DFT results

When Ge4SSeTe2 (space group R3m) is calculated with rev-vdW-DF2, the electron band mass is 0.28 m_e. We ran DFT-r2SCAN on Pd4W (space group I4/m) and found that its bulk resistivity at room temperature is 26.4 uOhm cm. We ran PET-OMAD-S (machine-learned potential) on AlN3ScY (space group P-3m1) and found that its elastic stiffness coefficient c44 is 113.2 GPa, its polycrystalline Poisson's ratio ν (Hill average) is 0.235, its aggregate compressional wave velocity VP is 8.486 km/s, its transverse sound velocity vt of the polycrystalline aggregate is 4.994 km/s and its elastic Debye temperature θD is 736.2 K. When BCaN2Na (space group I-4m2) is calculated with DFT (LDA), the ΔEf is -1.08 eV/atom.